{"compound": "indium zinc oxide (amorphous, 1 In per 3 Zn)", "system": "O atom (bonded to 4 Zn; 2.72 Å from the defect) at interstitial H (charge -1; as H on metal; nearest metals Zn at 1.7 Å, Zn at 1.7 Å, Zn at 2.5 Å, Zn at 2.7 Å and Zn at 2.8 Å)", "method": "HSE06 on r²SCAN geometries", "remark": "such values missed their lab check; a learned potential made the glass; usually not the lowest form at this charge", "NQCC C_Q for ¹⁷O [MHz]": -1.49}
{"compound": "reaction Mo(Cp)* + H* → Mo* + CpH* on Mo(111)", "method": "optB88-vdW//rev-vdW-DF2", "remark": "the same calculation in rev-vdW-DF2 missed its lab check; only an estimate, as no saddle converged", "E_act vs. separately adsorbed reactants [eV]": 2.23}
{"compound": "fourth intermediate in the aqueous cleavage of the Ta-O bond of TaO(OH)2-OTaO(OH)2 (a cluster model of Ta2O5) by H2O2 (keeping its O-O bond)", "system": "3 further explicit waters, etchant at 1 mol/L, a path on which the metal first binds the new group; at this point: with the bond whole and a new group other than water on the metal", "method": "B3LYP-D4/C-PCM", "d(Ta–O) for the bond to the leaving group [Å]": 2.142}
{"compound": "gaseous AsCl2(OEt)", "method": "PBE0-D3(BJ)", "d(As-Cl), centre to ligand [Å]": 2.194, "d(As-O), centre to ligand [Å]": 1.741, "IAO atomic charge at the As centre [e]": 0.98, "net Bader charge on the As center [e]": 1.55}
{"compound": "amorphous In-Ga-Zn oxide (In:Ga:Zn = 5:1:6)", "system": "O atom (neighbours Zn at 1.97 Å (which has 3 O), In at 2.12 Å (5 O), Zn at 2.14 Å (5 O), Zn at 2.14 Å (4 O); 2.59 Å from the defect) at interstitial H (charge 0; as H on metal; nearest metals Zn at 1.7 Å, Zn at 1.7 Å, In at 3.0 Å, Ga at 3.3 Å and Zn at 3.7 Å)", "method": "LAK on r²SCAN geometries", "remark": "a learned potential made the glass; the structure isn't a minimum in HSE06; this form is never the stable one in HSE06", "s-like net spin within the atom's PAW radius [electrons]": 0.005, "p-orbital spin population in the atom's PAW sphere [electrons]": 0.129}
{"compound": "transition state of the gas-phase reaction Si(CH3)3(N(CH3)2) + SiCl(OSiH3)3 → SiCl(CH3)3 + Si(OSiH3)3(N(CH3)2)", "system": "singlet path; second reactant: a molecular model of a chloride; surface modeled: silica", "method": "ωB97X-D3(BJ)", "breaking silicon–nitrogen bond distance [Å]": 2.05, "Si–N Mayer BO (bond being broken)": 0.61, "breaking silicon–chlorine bond distance [Å]": 2.90, "Si–Cl Mayer BO (bond being broken)": 0.20, "forming Si–Cl bond length [Å]": 2.60, "MBO of the forming Si–Cl bond": 0.43}
{"compound": "gas-phase dissociative electron attachment e⁻ + WO2Et2 → WO2Et⁻ (rearranged) + C2H5", "method": "r²SCAN-D4//ωB97X-D3(BJ)", "remark": "not checked against measurements", "0 K thermochemical threshold energy [eV]": 0.13}
{"compound": "InGaZnO4", "space_group": "P2/m", "system": "manganese incorporated on the gallium sublattice, ordered cation arrangement, net magnetization 2 μB (q = +2), 3 μB (q = +1)", "method": "HISS + one-dimensional multiphonon theory with HSE06 coupling", "remark": "such values missed their lab check badly, and real capture can be far faster", "σp(T = 300 K) for direct multiphonon capture of a hole at a defect of charge +1 [cm²]": 3.2e-21}
{"compound": "L12 Ag3In", "method": "RPBE + Boltzmann transport", "remark": "the same calculation in r2SCAN missed its lab check", "intrinsic (phonon-limited) resistivity ρ at 295 K [μΩ-cm]": 6.88, "intrinsic (phonon-limited) resistivity ρ at 373 K [μΩ-cm]": 8.71, "intrinsic (phonon-limited) resistivity ρ at 673 K [μΩ-cm]": 15.6}
{"compound": "alpha-Ga2O3", "system": "sodium incorporated on the gallium sublattice, q = -2, n_def = 1 × 10²⁰ cm⁻³, no scattering by free carriers", "method": "PBEsol (partly with r²SCAN force constants) + T-matrix and Boltzmann transport", "remark": "the same calculation in r2SCAN missed its lab check on dopants that give free carriers; the defect's scattering is probably a little low", "average phonon-defect scattering rate at 1.5 THz due to force-constant changes only [ns⁻¹]": 0.87, "average phonon-defect scattering rate at 2 THz due to force-constant changes only [ns⁻¹]": 3.1, "average phonon-defect scattering rate at 3 THz due to force-constant changes only [ns⁻¹]": 30, "average phonon-defect scattering rate at 4 THz due to force-constant changes only [ns⁻¹]": 58, "average phonon-defect scattering rate at 6 THz due to force-constant changes only [ns⁻¹]": 74, "average phonon-defect scattering rate at 8 THz due to force-constant changes only [ns⁻¹]": 130}
{"compound": "isolated neutral H–V atom pair", "system": "lowest electronic state found, interaction energy divided by the bare nuclear Coulomb repulsion", "method": "scalar-relativistic r²SCAN", "remark": "not checked against measurements", "Coulomb screening factor for atoms 0.25 Å apart": 0.287, "Coulomb screening factor for atoms 0.3 Å apart": 0.234}
{"compound": "surface reaction CH2CC_ads → CHCC_ads + H_ads on NiAl(110), Al/Ni termination", "method": "r²SCAN+rVV10//rev-vdW-DF2", "remark": "the same calculation in rev-vdW-DF2 missed its lab check", "barrier height from the adsorbed reactant to the transition state [eV]": 1.26}
{"compound": "Si30C10O55H30 supercell representing OSG (SiCOH) with 1 terminal methyl per 3 Si", "system": "one Xe atom, energetically preferred site in one glass model, centered 3.11 Å from the nearest atom of the unperturbed network, closest approach Xe–H at 3.24 Å", "method": "r²SCAN+rVV10", "remark": "not checked against measurements; the glass is a bond-switching model", "solution energy (relative to the free gas, negative if bound) [eV]": -0.40, "zero-point energy correction to the solution energy [eV]": 0.01}
{"compound": "an adlayer of NH on Al-terminated γ-TiAl(110)", "system": "1.37 nm² cell", "method": "rev-vdW-DF2", "remark": "not checked against measurements; the surface itself rearranges", "E_f per adsorbate at 13.1 nm⁻² (average, referenced to NH3(g) and H2(g)) [eV]": -0.87, "E_f per adsorbate at 17.5 nm⁻² (average, referenced to NH3(g) and H2(g)) [eV]": -0.73}
{"compound": "slab model of the monoclinic HfO2 (001) surface (P21/c, free-standing, 12 cation layers)", "system": "pristine surface", "method": "one-shot HSE06 on r²SCAN+rVV10 orbitals and geometries", "remark": "not checked against measurements; the k-mesh can miss a band edge", "electron affinity E_vac − EC (bulk EC, avg. of both faces) [eV]": 2.72}
{"compound": "bixbyite In2O3", "system": "complex of titanium incorporated on the indium sublattice and the oxygen self-interstitial, charge 0, spin 1/2, on the In site with 6 O at a mean 2.19 Å, about C1 symmetry, nucleus: Ti with 7 O at 1.85 to 2.23 Å, part of the defect, 1.85 Å from the atom with the most spin", "method": "HSE06", "remark": "transition-metal guests' couplings missed their lab check; this charge is never the stable one; much of the isotropic part may be the PAW potential's error; the orbital term is left out, and may be large", "principal titanium-47 hyperfine parameter closest to zero [MHz]": 3.74, "intermediate-magnitude principal value of the ⁴⁷Ti hyperfine tensor [MHz]": 4.00, "principal titanium-47 hyperfine parameter of greatest magnitude [MHz]": 4.26, "core-polarization contribution to the ⁴⁷Ti isotropic hyperfine coupling [MHz]": -2.56}
{"compound": "an isolated pair of neutral N and Ir atoms", "system": "lowest electronic state found, head-on collision, by centre-of-mass energy", "method": "scalar-relativistic r²SCAN", "remark": "not checked against measurements", "distance of closest approach at 300 eV [Å]": 0.666, "distance of closest approach at 1000 eV [Å]": 0.4667, "distance of closest approach at 3000 eV [Å]": 0.3146}
{"compound": "an isolated pair of neutral Zn and Te atoms", "system": "lowest electronic state found, relative to the separate atoms", "method": "scalar-relativistic LDA", "remark": "not checked against measurements", "interaction energy at a separation of 1.3 Å [eV]": 39.43, "interaction energy at a separation of 1.4 Å [eV]": 24.70, "interaction energy at a separation of 1.5 Å [eV]": 15.15, "interaction energy at a separation of 1.6 Å [eV]": 8.896, "interaction energy at a separation of 1.8 Å [eV]": 2.104, "interaction energy at a separation of 2 Å [eV]": -0.651}
{"compound": "O vacancy near the interface of HfO2/SiO2 on the Si(001) substrate", "system": "interface 4 (bottom Si(001) face against a-SiO2), d = 2.6 Å into the SiO2, site bonded to 2 Si atoms", "method": "HSE06", "remark": "one site in one model; includes a wider rearrangement of the stack; not converged with the cell's size; this method missed its lab check", "effective U for charge state +1 [eV]": -0.52}
{"compound": "hydroxylated MgO(111), with 13.1 bridging OH per nm²", "system": "band of the rock of CH3 bonded to Si (mixed with the antisymmetric Si-C stretch of CH3 bonded to Si; the 3rd highest in wavenumber of 3 such; 2 modes per cell) at the reacting site after the step O-H* + SiMe3(NMe2) → O-SiMe3* + HNMe2, 0.9 nm² supercell", "method": "r²SCAN+rVV10", "remark": "such values missed their lab check in r2SCAN+rVV10; the product may have lower forms", "intensity-weighted band centre (harmonic) [cm^-1]": 651, "harmonic vibrational frequency upon H-to-D isotopic substitution [cm^-1]": 511}
{"compound": "transition state for diffusion of O into the Al-terminated θ-CuAl2(001) surface", "system": "O coverage 1.4 atoms/nm², between the most stable subsurface sites at depths of up to 2.15 Å and 2.15–5 Å", "method": "rev-vdW-DF2", "lower of the two O vibrational frequencies perpendicular to the path (host atoms fixed) [cm^-1]": 198, "wavenumber ν̃ of the higher of two localised O modes across the path in a static lattice [cm^-1]": 733}
{"compound": "non-crystalline In–Ga–Zn oxide with [In]:[Ga]:[Zn] = 2:1:1", "system": "O atom (bonded to 2 In, 1 Ga and 1 Zn; to 1 In, 1 Ga and 1 Zn without the defect; 3.88 Å from the defect) at interstitial H (charge -1; as H on metal; nearest metals In at 1.8 Å, Ga at 2.4 Å, In at 2.6 Å, In at 3.2 Å and Zn at 3.4 Å)", "method": "r²SCAN", "remark": "not checked against measurements; a learned potential made the glass; usually not the lowest form at this charge; includes a lasting rearrangement of the glass; without the cell's charged background, about 0.2 eV higher per unit of positive charge; with the core hole its sign may differ", "initial-state O 1s binding energy relative to the average for oxygen in the defect-free film [eV]": 0.12, "ΔEB(O 1s, initial state) with respect to the same site in the defect-free cell [eV]": 0.38}
{"compound": "pristine InP(110)", "system": "reaction AsH3(g) → AsH2* + H* (dissociative adsorption; AsH2 goes to the In atom and H to the P atom) at two bonded surface atoms (bare In and bare P), 1.47 nm² surface cell", "method": "r²SCAN+rVV10", "remark": "charges from the smooth valence density", "q_Bader(reacting P) at the TS [e]": -0.78, "q_Bader(reacting In) at the TS [e]": 0.87, "q_Bader(reacting As) at the TS [e]": 0.29, "q_Bader(reacting H) at the TS [e]": 0.03}
{"compound": "SiO2/Si(001) (model 3)", "system": "O atom (bonded to 2 Si at 1.63 to 1.66 Å with an angle of 145°; 2.5 Å from the defect's centre; 0.1 Å into the Si from the interface) at a regular Si-Si bond with added S (charge 0; 1.5 Å into the Si from the interface) in a stack", "method": "PBEsol ΔSCF on HSE06 geometries", "remark": "atoms' shifts narrowly missed their lab check; one small model of the interface; includes this model's interface dipole", "ΔBE(O 1s) vs. the interior mean of defect-free amorphous SiO2 [eV]": -0.90, "initial-state component of the O 1s binding-energy shift, referenced to the average peak position inside the pristine a-SiO2 [eV]": 0.42, "ΔBE(O 1s), final-state component, w.r.t. avg. BE inside defect-free a-SiO2 [eV]": -1.32}
{"compound": "gaseous GaBr3(NMe3)", "method": "PBE0-D3(BJ)", "permanent electric dipole moment [D]": 6.44, "HOMO energy level [eV]": -7.84, "computed HOMO–LUMO gap [eV]": 6.81, "zero-point correction [kJ mol⁻¹]": 333.3, "S°_298 [J/(mol K)]": 467, "strongest infrared absorption peak, harmonic wavenumber [cm^-1]": 315}
{"compound": "gas-phase silylation Rh(cod)Cp + SiH4 → Rh(SiH3)(cod) + CpH", "system": "cod: 1,5-cyclooctadiene", "method": "PW6B95-D3(BJ)//ωB97X-D3(BJ)", "remark": "not checked against measurements", "molar reaction enthalpy ΔrH at T = 298 K [kJ mol⁻¹]": 169.1}
{"compound": "Ir(s) growth from the gas-phase reactants IrF6 + 3 H2 with 6 HF as the gaseous by-product", "method": "RPBE//rev-vdW-DF2", "remark": "this method missed its lab check, putting depositions too far uphill", "electronic energy change of the reaction, ΔE [eV]": -5.96, "reaction Gibbs energy at 200 °C with all gaseous species at partial pressures of 1 bar [eV]": -7.17, "reaction Gibbs energy at 300 °C with all gaseous species at partial pressures of 1 bar [eV]": -7.50, "reaction Gibbs energy at 400 °C with all gaseous species at partial pressures of 1 bar [eV]": -7.82}
{"compound": "gas-phase dissociation Zr(MeCp)2 → Zr(MeCp) + MeCp", "method": "r²SCAN-D4//ωB97X-D3(BJ)", "remark": "not checked against measurements; a ground state's spin is unsure", "bond dissociation energy (BDE) at 0 K [eV]": 4.51}
{"compound": "CH3CH2OH* → CH3CH2O* + H* on EtCp-precovered Ru(0001) (1.9 EtCp/nm²)", "system": "1.59 nm² surface supercell", "method": "harmonic transition-state theory on RPBE//rev-vdW-DF2", "remark": "the reactant is unbound in this method, so this means little", "log10 of the rate constant of the forward reaction in s⁻¹ at 200 °C": 10.5, "log10 of the rate constant of the forward reaction in s⁻¹ at 300 °C": 11.0, "log10 of the rate constant of the forward reaction in s⁻¹ at 400 °C": 11.4}
{"compound": "gas-phase reaction SiMe3(NEtMe) → SiHMe3 + MeN=CHMe", "method": "CCSD(T)//PBE0-D3(BJ)", "remark": "not checked against measurements", "ΔH(298 K) of reaction [kJ mol⁻¹]": 126.6}
{"compound": "gaseous RhCp(CO)(PMe3)⁺", "system": "doublet, cation of: carbonyl(cyclopentadienyl)(trimethylphosphine)rhodium", "method": "ωB97X-D3(BJ)", "length of the shortest bond between central Rh and ligand C [Å]": 1.911, "longest centre–ligand distance r_max(Rh–C) [Å]": 2.264, "internuclear separation R(Rh–P) [Å]": 2.289, "angle between the Rh–C bond and the Rh–Cp centroid vector [deg]": 132, "C-Rh-P bond angle [deg]": 92, "Cp(centroid)–Rh–P angle [deg]": 130}
{"compound": "gaseous AlMe2(AsH3)", "system": "name: (arsine)dimethylaluminium", "method": "CCSD(T)//ωB97X-D3(BJ)", "remark": "not checked against measurements", "vertical ionization potential [eV]": 6.10, "adiabatic IE [eV]": 5.28, "EA_vert [eV]": 0.43, "EA_ad [eV]": 0.81, "vertical detachment energy of the anion [eV]": 1.07}